am-HfO2 with a surface OH concentration of 6.7 per nm², N atom (in C6H19AlN3; bonded to H, 2 C and Al; donating an H bond to O) of reacted Al(NMe2)3 (turned into C6H19AlN3 (with H from the slab, on Hf and O)), coverage 0.84 per nm² | HSE06 ΔSCF on r2SCAN+rVV10 geometries (remark: not checked against measurements; one small patch, and a learned potential made the glass; other products may be lower) | core-level N 1s binding-energy shift (relative to N bonded to 2 C and Al in gaseous Al(NMe2)3): 1.98 eV
C (Fd-3m), boron–germanium defect pair (B_C–Ge_C), charge 0, spin 1/2, about C3v symmetry, nucleus: C with 1 B at 1.54 Å and 3 C at 1.54 Å, 1.54 Å from the atom with the most spin, mean of 3 alike | HSE06 hybrid DFT | isotropic ¹³C hyperfine coupling a: 0.57 MHz | axial ¹³C hyperfine coupling b (A∥ = a + 2b): 5.08 MHz | net spin on the atom (in its Voronoi cell): 0.035 electrons | net s spin on the atom (in its PAW sphere): 0.001 electrons | net p spin on the atom (in its PAW sphere): 0.019 electrons
luzonite Ga0.75Al0.25As, silicon at the arsenic position, an ordered alloy | r2SCAN meta-GGA | Bader charge of the Si atom (defect charge 0): -0.62 e | Bader charge of the Si atom (defect charge -1): -0.73 e
α-cristobalite SiO2(101) with 4.9 single silanols per nm², reaction O-H* + SnMe4 → O-SnMe3* + CH4 (first ligand exchange), 1.63 nm² cell | HSE06-D3(BJ)//r2SCAN+rVV10 | calculated gap of the thin slab with its surface states (before the step): 7.75 eV | highest occupied level of the slab (before the step, relative to vacuum): -9.19 eV | lowest unoccupied level of the slab (before the step, relative to vacuum): -1.44 eV | calculated gap of the thin slab with its surface states (at the transition state): 6.27 eV | calculated gap of the thin slab with its surface states (after the step, with any gaseous product gone): 6.49 eV | highest occupied level of the slab (after the step, with any gaseous product gone, relative to vacuum): -7.57 eV
(Sr, W)-codoped t-HfO2 (P42/nmc) with dopants on 3.12% and 3.12% of cation sites, respectively, stress-free, one quasi-random Hf30SrWO64 cell | r2SCAN+rVV10 (remark: the tetragonal cell is distorted, and is tetragonal only on average) | volume per cation site: 33.43 Å³
borosilicate glass with four B to 15 Si (modelled as Si30B8O72), one triplet O2 molecule, at one cell's bottleneck, in a ring of 8 Si and 8 O atoms, centred 1.98 Å from the nearest atom of the undisturbed glass, closest contact O to B 2.60 Å | PBE0-D3(BJ) on r2SCAN+rVV10 geometries (remark: not checked against measurements; the glass is a bond-switching model; the search can miss sites where the gas takes an electron or reacts) | barrier to permeation (highest point of the easiest path through the glass, relative to the free gas): 0.61 eV | barrier to diffusion (highest point of the easiest path through the glass, relative to the lowest site): 0.85 eV
HBr/SnO2(110) (rutile, 3.1 molecules nm⁻² adsorbed on the clean surface), removal of one surface atom as H2O(g), 1.29 nm² cell | rev-vdW-DF2//r2SCAN+rVV10 (remark: not checked against measurements; an upper bound; sensitive to the slab's thickness) | removal energy (at the easiest site found, with any ligands taken from the surface): 2.01 eV
H atom migration along the coincidence-matched Ir(111)/TiN(111) heterointerface with N-terminated TiN, matched at 16:13 surface cells, rotated by 13.9°, TiN strained by 0.8% and 0.8% | DFT (PBEsol) (remark: the same calculation in r2SCAN missed its lab check; an idealized interface) | activation energy including any defect formation (along [-101]): 0.97 eV | activation energy including any defect formation (along [1-21]): 0.97 eV | activation energy in the easiest direction minus the bulk's: 0.54 eV | activation energy in the easiest direction minus the bulk's, plus the segregation energy: -0.55 eV
amorphous GeSe2, one Kr atom, at one cell's lowest site, centred 3.34 Å from the nearest atom of the undisturbed glass, closest contact Kr to Se 3.67 Å | r2SCAN+rVV10 (remark: not checked against measurements; a learned potential made the glass) | solution energy (from the free gas, negative if bound): -0.18 eV | zero-point correction to the solution energy: 0.01 eV
bare GaN(10-10), C atom (in C4H10AlO; bonded to H, O and 2 C) of reacted AlMe2(OiPr) (split into C4H10AlO (on Ga and N) and CH3 (on Ga)), coverage 1.01 per nm² | r2SCAN on r2SCAN+rVV10 geometries (remark: other products may be lower) | Bader charge of C (ground state): 0.49 e | Bader charge of C (with the core hole, counting its charge): -0.59 e | adsorbate's gain of Bader electrons with the core hole (which overstates the charge transfer): 0.17
fluorine-terminated anatase TiO2(101) with 5.2 terminal and 5.2 bridging F atoms per square nanometre, C atom (bonded to 3 H and C; one of 2 alike) of intact adsorbed iPrOH, coverage 0.86 per nm² | PBEsol ΔSCF on r2SCAN+rVV10 geometries (remark: not checked against measurements) | core-level C 1s binding-energy shift (relative to C bonded to 3 H and C in gaseous iPrOH, a mean over 2 such atoms): 0.27 eV
CH3CHCH2 adsorbed on Si-terminated PtSi(011) (axes b < a < c) precovered with 12.7 Pt per nm², 1.58 nm² cell | rev-vdW-DF2 (remark: this method missed its lab check on clean surfaces; the surface itself rearranges; the layer rearranges into a lower form than its reference; the layer has a lower arrangement that the search missed; the layer is metastable) | adsorption energy (negative if bound): -1.33 eV
ordered In0.125Al0.875N (Cm), lead at the aluminum position, an ordered alloy, on the 2a site with 4 N neighbours at a mean 1.91 Å, with the pure elements as reservoirs | rev-vdW-DF2 with HSE06 band edges (remark: not checked against measurements) | formation energy with Fermi level in mid gap: 5.79 eV | most stable charge with Fermi level in mid gap: 1 e
HfO2(-111) (monoclinic, fluorinated surface, 18.3 F/nm²), reaction Hf(NH2)* + 3 F* → Hf vacancy + HfF3(NH2)(g) at a top Hf atom (originally bonded to 6 F; already out on the surface, 6.3 Å from its lattice site), in a rebuilt form of the surface, 1.31 nm² cell | ωB97M-V//r2SCAN+rVV10 (remark: not checked against measurements; the surface has many rebuilt forms, and lower ones may exist; the surface is metastable, as it has a lower form) | desorption energy of the etch product: 2.89 eV
amorphous Ga-Zn oxide (Ga:Zn = 2:1), O atom (bonded to 2 Ga and 1 Zn; 3.11 Å from the defect) at interstitial H (charge -1; as a hydroxyl; nearest metals Ga at 2.5 Å, Ga at 2.7 Å, Ga at 3.1 Å, Ga at 3.3 Å and Ga at 3.3 Å) | r2SCAN meta-GGA (remark: not checked against measurements; a learned potential made the glass; metals trap two of the electrons; includes a lasting rearrangement of the glass; without the cell's charged background, about 0.2 eV higher per unit of positive charge; with the core hole its sign may differ) | initial-state O 1s binding-energy shift (relative to its element's mean in the defect-free film): -0.60 eV | initial-state O 1s binding-energy shift (relative to the same atom without the defect): -1.30 eV
COOH on Ru(10-15) precovered with 1.8 ethylbenzene molecules per nm², 1.69 nm² cell, PhEt: ethylbenzene | rev-vdW-DF2 | net Bader charge on the adsorbate: -0.51 e | work function change on adsorption: 0.24 eV | highest harmonic wavenumber of the adsorbate: 3510 cm-1